DFT results

crystal, system, method, remark, result
reaction Ru(C2H5)Cp(CO)2(g) + 5/2 N2H4(g) → Ru(s) + C2H4(g) + 5 HCN(g) + 2 CO(g) + 11/2 H2(g), -, r2SCAN+rVV10//rev-vdW-DF2, "this method missed its lab check, putting depositions too far uphill", "reaction energy without zero-point or thermal corrections 9.02 eV; Gibbs reaction energy at 200 °C, all gases at 1 bar each 0.52 eV; Gibbs reaction energy at 300 °C, all gases at 1 bar each -0.90 eV; Gibbs reaction energy at 400 °C, all gases at 1 bar each -2.32 eV"
low-density a-InGaZnO₄ model with ρ = 5.24 g·cm⁻³, "Ga atom (neighbours O at 1.82, 1.85 and 1.86 Å; nearest metal Zn at 3.05 Å; 3.14 Å from the defect) with the most spin in its sphere at an O vacancy (charge +1; the missing O was bonded to 2 In and 1 Ga; nearest metals In at 2.4 Å, In at 2.5 Å, Ga at 3.1 Å, Ga at 3.1 Å and In at 3.5 Å)", DFT (r2SCAN), not checked against measurements; a learned potential made the glass; this method's Ga and In couplings were 30 to 70% too small in two measured radicals; the isotropic part lacks core polarization; this form is never the stable one in HSE06, isotropic ⁶⁹Ga hyperfine interaction A_iso 1933 MHz; ⁶⁹Ga principal HFCC (smallest in magnitude) 1864 MHz; ⁶⁹Ga hyperfine principal value (intermediate in magnitude) 1867 MHz; largest-magnitude principal value of the ⁶⁹Ga hyperfine tensor 2069 MHz